Compound & Symmetry & Theory & Remark & Result \\
\hline
BaRa$_2$PbF$_8$ & P4/mmm & TASK & - & directional harmonic mean hole mass ⟨1/m$_h$*⟩⁻¹ 4.398 m_e \\
CaMg$_3$Te$_4$ & Pm$\bar{3}$m & PBEsol & doubtful: the gap is so narrow that the bands may be inverted & directional harmonic mean hole mass ⟨1/m$_h$*⟩⁻¹ 0.255 m_e \\
PbHgSTe & Cm & r2SCAN & - & directional harmonic mean hole mass ⟨1/m$_h$*⟩⁻¹ 0.826 m_e \\
Mg$_4$ZnCdO$_6$ & C2/m & N12 & - & directional harmonic mean hole mass ⟨1/m$_h$*⟩⁻¹ 1.116 m_e \\
Al$_5$PAsSb$_3$ & R3m & r2SCAN+D4 & - & directional harmonic mean hole mass ⟨1/m$_h$*⟩⁻¹ 0.244 m_e \\
ordered Cs$_{0.4}$Li$_{0.6}$At & C2/m & SG4 & - & directional harmonic mean hole mass ⟨1/m$_h$*⟩⁻¹ 0.755 m_e \\
Sn3PbCl8 & Cm & PBEsol & - & directional harmonic mean hole mass ⟨1/m$_h$*⟩⁻¹ 1.274 m_e; G$_{Hill}$ 8.06 GPa; Young's modulus (Voigt–Reuss–Hill average) 21.16 GPa; maximum phonon frequency at Γ (simulation cell) 210.6 cm⁻¹; energy relative to the composition-weighted average of PbCl$_2$ and SnCl$_2$ in their P21/m forms 1.584 meV atom⁻¹; Poisson's ratio (Voigt–Reuss–Hill average) 0.314 \\
Cs$_2$ScBiTe$_4$ & P2/m & PBEsol & doubtful & directional harmonic mean hole mass ⟨1/m$_h$*⟩⁻¹ 0.309 m_e \\